Q: What does rev-vdW-DF2 give for the reaction Pt(MeCp)(CH3)2* → Pt(CH3)2* + (MeCp)* on Pt(111)?
A: The r(Pt···C) of the scissile bond in the transition structure is 2.43 Å, the modulus of the imaginary harmonic frequency of the transition structure on a rigid slab is 79 1/cm, the net Bader charge of the adsorbate at the transition state is 0.28 e and the zero-point energy contribution to the forward activation barrier is -0.07 eV.

Q: What does rev-vdW-DF2 give for the reaction Pt(MeCp)(CH3)3* → Pt(CH3)3* + (MeCp)* on Si-terminated PtSi(011) (axes b < a < c) (remark: further bonds break past the saddle)?
A: The r(Pt···C) of the scissile bond in the transition structure is 2.83 Å, the modulus of the imaginary harmonic frequency of the transition structure on a rigid slab is 52 1/cm, the net Bader charge of the adsorbate at the transition state is -1.05 e and the zero-point energy contribution to the forward activation barrier is -0.14 eV.